Within r2SCAN, the Σ83 (119)[1-10] symmetric tilt grain boundary in fcc Cu (remark: may depend on the cell's size) is found to have a shortest Cu-Cu distance of 2.39 Å.